r2SCAN meta-GGA run on Ag5Yb in P6/mmm finished: magnetic moment = 0.00 μB per atom
r²SCAN+rVV10 run on Ge3AsTe2 in R-3m finished: magnetic moment = 0.00 μB per atom
r²SCAN+rVV10 run on Pt2Ba2I in P6_3/mmc (remark: the magnetic order is undecided) finished: magnetic moment = 0.04 μB per atom
r2SCAN meta-GGA run on H2B2P2O7 in C2 finished: magnetic moment = 0.00 μB per atom
r2SCAN meta-GGA run on CaBaNa3N in P3m1 finished: magnetic moment = 0.00 μB per atom
r2SCAN meta-GGA run on NbSbO4 in Pna21 finished: magnetic moment = 0.00 μB per atom
r²SCAN+U run on MoCoCa2O6 in R3 finished: magnetic moment = 0.00 μB per atom
r2SCAN meta-GGA run on ZrLi2S3 in P-1 finished: magnetic moment = 0.00 μB per atom
r2SCAN meta-GGA run on HfS2 in Fd-3m finished: magnetic moment = 0.00 μB per atom
rev-vdW-DF2 run on HfOS in P213 finished: magnetic moment = 0.00 μB per atom
GGA-PBEsol run on cubic WNaO3 finished: magnetic moment = 0.00 μB per atom
r2SCAN meta-GGA run on LiYCu2Sb2 in P-3m1 finished: magnetic moment = 0.00 μB per atom
r2SCAN meta-GGA run on WBe3N4 in P-43m finished: magnetic moment = 0.00 μB per atom
r²SCAN+D4 run on LuCuSe2 in Pnma finished: magnetic moment = 0.00 μB per atom
r2SCAN meta-GGA run on Hf3NbPb2C2 in P3m1 finished: magnetic moment = 0.00 μB per atom
r²SCAN+rVV10 run on ordered GeTe0.75Se0.25 in R3m finished: magnetic moment = 0.00 μB per atom